Calculations on CsSi(P2O7)F (P21) with DFT-r2SCAN yield an energy above the ground-state hull of 0.0 meV atom⁻¹, a cohesive energy (E_coh) of 5.39 eV/atom and a density of 3.36 g/cc.
Calculations on ScPd6Pb (P4/mmm, No. 123) with DFT-r2SCAN yield a 6p orbital population per Pb atom (occupied states) of 2.3 and an occupied Pb 6p band center relative to the Fermi level of -4.08 eV.
With DFT-r2SCAN, we obtain for Ti3GaN (P4/mbm) a magnetic moment per atom of 0.08 μB per atom.
Calculations on FrKHfO3 (Cmcm, No. 63) with DFT-r2SCAN yield an average Bader volume per Fr atom of 38.8 Å3, an average Bader volume per K atom of 18.5 Å3, an average Bader volume per Hf atom of 11.5 Å3 and an average Bader volume per O atom of 17.6 Å3.
With DFT-r2SCAN, we obtain for the 119Sn Mössbauer spectrum of CoSn2 (Cmce) an average isomer shift relative to CaSnO3 or SnO2 of 1.86 mm/s.
With DFT-HSE06, we obtain for AgPbOBr (P4/nmm, No. 129) a calculated smallest direct band-gap energy Eg,dir of 1.19 eV, a calculated SOC-corrected band gap of 1.28 eV and a calculated smallest direct gap including spin–orbit coupling (SOC) of 1.28 eV.
Calculations on CeZn2Ga2 (I4/mmm) with DFT-r2SCAN yield a 4s orbital population per Ga atom (occupied states) of 1.3, an occupied Ga 4s band center relative to the Fermi level of -6.40 eV, a 4p orbital population per Ga atom (occupied states) of 2.6 and an occupied Ga 4p band center relative to the Fermi level of -3.05 eV.
With r²SCAN+rVV10, we obtain for ordered PdTe1.5Se0.5 (C2/m, No. 12) a width of the photon-energy range with hyperbolic dispersion of 0.00 eV and an average interband ε₂ between 800 and 2500 nm of 28.
Calculations on Ba2InPaS6 (P21/c, No. 14) with r²SCAN+rVV10 yield a volume of 26.4 Å3/atom.
With DFT-r2SCAN, we obtain for Sr2ZnSn3 (Cm, No. 8) a N_4d(EF) of Sr in states/(eV·Sr atom) of 0.36, a N_3d(EF) of Zn in states/(eV·Zn atom) of 0.006, a N_5s(EF) of Sn in states/(eV·Sn atom) of 0.034 and a N_5p(EF) of Sn in states/(eV·Sn atom) of 0.18.
Calculations on Sr5FeTi4O15 (C2/m, No. 12) with DFT-HSE06 yield a size of the largest magnetic moment inside any iron atomic sphere of 3.30 Bohr magnetons.
Calculations on FrBiPo2 (R-3m, No. 166) with r²SCAN+rVV10 yield a me* (∥ ab) of 0.072 m0 and a me*[001] of 0.47 m0.